Computed values

formula	space group	theory	excess enthalpy over a mechanical mixture of C2 Be2Sn2PAs3 and C2 Be2Pb2PAs3 [meV per atom]
Be2SnPbPAs3	P1	DFT-HSE06	1.300